According to evGW0@PBEsol, SiGe [Pmm2] has a calculated electronic band gap of 0.91 eV. In experiments on Si0.5Ge0.5 (alloy, amorphous), the optical gap is 1.43 eV (film, hydrogenated a-Si,Ge:H, about 50 at.% Ge, magnetron sputtered, Tauc plot).